{"compound": "(011) BaSbF5 surface", "space_group": "Pbcm, orthorhombic", "system": "top layer F, then F, F, F and SbF", "method": "r²SCAN", "empty surface states below conduction bottom [eV]": 1.02, "tensile surface stress averaged over directions [N/m]": 0.6}
{"compound": "SrLaBi2S6", "space_group": "P21/c", "system": "(011) surface, ending in S over S and Bi", "method": "r²SCAN+rVV10", "empty surface states below conduction bottom [eV]": 0.41, "tensile surface stress averaged over directions [N/m]": 0.3}